Simulation summary

SiSb (Fm-3m, no. 225) by WC (remark: doubtful: it includes the strain energy of another functional's geometry) => energy relative to the P-6m2 phase -329.4 meV per atom